Calculated properties

1. amorphous mixed oxide of indium, gallium and zinc in the atomic proportions 1:3:2, Zn atom (bonded to 4 O; 2.62 Å from the defect) at interstitial H (charge +1; as a hydroxyl; nearest metals Ga at 2.4 Å, Ga at 2.5 Å, Ga at 2.5 Å, Zn at 2.6 Å and In at 3.1 Å): LAK on r2SCAN geometries (remark: such values missed their lab check; a learned potential made the glass; the sign means little, as η is near 1) electric quadrupole interaction constant C_Q(⁶⁷Zn) -14.6 MHz
2. gas-phase reaction Sc(OMe)3 + H2O → Sc(OH)(OMe)2 + MeOH: ωB97M-V//PBE0-D3(BJ) (remark: not checked against measurements) Gibbs free energy of reaction at 298 K and 1 bar -1 kJ mol⁻¹, Gibbs free energy of reaction at 500 K and 1 bar -7 kJ mol⁻¹, Gibbs free energy of reaction at 700 K and 1 bar -14 kJ mol⁻¹
3. hydroxyl-covered anatase TiO2(001) with a terminal OH density of 4.7 × 10¹⁴ cm⁻², Cl atom (bonded to Hf, and to Ti of the surface; one of 3 alike) of intact adsorbed HfCl4, surface coverage 0.78 nm⁻²: PBEsol ΔSCF on r2SCAN+rVV10 geometries (remark: not checked against measurements; the real surface's full reconstruction is left out) ΔBE(Cl 2p3/2) vs. Cl bonded to Hf in HfCl4(g) -1.93 eV
4. hexagonal GaN, pair made of substitutional S on the N site and substitutional F on the N site, spin-polarized, total moment 0 μB at charge state +3 and 1 μB at charge state +2, not the lowest-energy structure but a metastable one at charge state +3: HSE06 hybrid DFT (remark: one charge is never the lowest (negative U); the pair isn't bound at some charges; one vibration describes it poorly; from an extrapolated curve; such values missed their lab check) Huang–Rhys factor for lattice relaxation after the charge-state change +3 → +2, evaluated in charge state +2 37